DFT results

With PBEsol, we obtain for the (11-20) surface of Sc2GeTe (R3m) (5.9 Å film) a computed bandgap of 0.00 eV.
With v2-sregTM, we obtain for Sc8As4SbPSe2 (C2/m, #12) a computed bandgap of 0.00 eV.
Calculations on the (110) surface of HfPd5In4 (P4/mmm) (9.4 Å film) with HISS yield a computed bandgap of 0.00 eV.
Calculations on B2PSb(11-20) (R3m, #160) (8.6-Å-thick slab) with sX-LDA yield a computed bandgap of 0.68 eV.
With HSE12s, we obtain for LiCu2Si (Fm-3m) a computed bandgap of 0.00 eV.
Calculations on Al4N2PAs(11-20) (P3m1, #156) (5.3-Å-thick slab) with HLE17 yield a computed bandgap of 2.07 eV.
Calculations on AlIn5Sb6 (P31m) with PBEsol0 yield a computed bandgap of 1.45 eV.
Calculations on Ba2Rh(101) (P4_2/mnm, #136) (7.7-Å-thick slab) with LDA yield a computed bandgap of 0.00 eV.